First-principles data

NiAg7Al8 (Pm-3m, #221) was studied in GAM, where its D(E) averaged from about 0.4 eV below to about 0.4 eV above EF equals 0.404 states/eV per atom and its maximum phonon frequency at Γ (simulation cell) equals 291.1 1/cm.
The point defect Ge(B) (next to 3 N) in B5N4As (Imm2, #44) (1 in 25) was studied in DFT-HSE06 (remark: doubtful: the cell isn't fully relaxed), where its D(E) averaged from about 0.4 eV below to about 0.4 eV above EF equals 0.034 states/eV per atom.
Within DFT-r2SCAN, Ti2FeRh5B2 (P4/mbm, #127) is found to have a D(E) averaged from about 0.4 eV below to about 0.4 eV above EF of 0.648 states/eV per atom, a spin polarization near the Fermi level of -5.66 % and a maximum local spin moment of 3.388 Bohr magnetons.
Within HSE12s, Ga substituting for Sn (site 2 of 3) in MgLa2Sn8 (Cmmm) (1 in 24) (remark: doubtful: it relaxed to a cell whose proportions differ from the given one's by over 8%) is found to have a D(E) averaged from about 0.4 eV below to about 0.4 eV above EF of 0.447 states/eV per atom.
The point defect Bi(Hf) in ordered Hf0.5Ti0.5Te2 (P2/m, #10) (1 in 4) was studied in r²SCAN+D3(BJ), where its D(E) averaged from about 0.4 eV below to about 0.4 eV above EF equals 0.277 states/eV per atom.
Ba2SrFeSn2O9 (P3m1, #156) was studied in DFT-PBEsol, where its D(E) averaged from about 0.4 eV below to about 0.4 eV above EF equals 0.201 states/eV per atom, its spin polarization near the Fermi level equals -9.77 % and its maximum local spin moment equals 3.170 Bohr magnetons.
W2Co3Ni3 (R32, #155) was studied in DFT-r2SCAN, where its D(E) averaged from about 0.4 eV below to about 0.4 eV above EF equals 0.794 states/eV per atom.
Within MS-B86bl, Hf substituting for Zr in Zr4RhCo (I422) (1 in 16) is found to have a D(E) averaged from about 0.4 eV below to about 0.4 eV above EF of 1.154 states/eV per atom.
Within DFT-HSE06, the neutral point defect Ru(i) in BaRu2Ge2 (Fddd, #70) (30-atom cell) is found to have a D(E) averaged from about 0.4 eV below to about 0.4 eV above EF of 0.290 states/eV per atom.
Within DFT-PBEsol, Sc9ZrAl2 (P4/mmm, #123) is found to have a D(E) averaged from about 0.4 eV below to about 0.4 eV above EF of 1.283 states/eV per atom.
Au4In3Sb3 (P3m1) was studied in vdW-DF, where its D(E) averaged from about 0.4 eV below to about 0.4 eV above EF equals 0.360 states/eV per atom.
FeCo5Ga2 (I4/mmm, #139) was studied in vdW-DF2, where its D(E) averaged from about 0.4 eV below to about 0.4 eV above EF equals 0.917 states/eV per atom, its spin polarization near the Fermi level equals -52.86 % and its maximum local spin moment equals 2.645 Bohr magnetons.